## pseudomorphic Au overlayer on clean TiN(100), 3 monolayers
r2SCAN+rVV10 results
electronic work function (EWF): 5.03 eV
shortest distance between the first layer and substrate N atoms: 2.37 Å
QTAIM (Bader) charge per atom of the first layer: -0.13 e
abs(m_s) per atom in the topmost layer, Hirshfeld partitioning: 0.00 μB
d-band center of the top layer relative to the Fermi level: -3.50 eV

## bimolecular gas-phase abstraction step Cl + In(CH3)3 → In(CH2)(CH3)2 + HCl
PBE0-D3(BJ)//ωB97X-D3(BJ) results
molar reaction enthalpy Δ_rH at T = 298 K: -15.7 kJ/mol

## reaction N2H4* + Cl* → NH2NH* + HCl* on the Cu(111) surface
r2SCAN+rVV10//rev-vdW-DF2 results
remark: not checked against measurements
energy change of the surface reaction, each species adsorbed on its own: 1.31 eV

## supported In_5 cluster on bare ZrN(100), lowest form found, unreacted with the surface
GGA-PBEsol results
remark: the same calculation in r2SCAN+rVV10 missed its lab check
per-atom dissociation energy of the supported cluster into isolated adatoms: 0.42 eV
ΔE for detaching one adatom to infinite separation on the surface: 0.23 eV
mean adsorption energy per atom relative to free atoms (positive = exothermic): 2.78 eV
reaction energy for dissociation into adsorbed fragments of 3 and 2 atoms: 0.40 eV